Formula  Space group  Case  Theory  Mean electron mass [electron masses]
C16H4F6P2Se2  P-1, no. 2  under 1.5 GPa  r2SCAN+D3(BJ)  2.99
ZnGa2SnO6  R3  +3% uniaxial strain along [11-20], other dimensions held  DFT-r2SCAN  0.22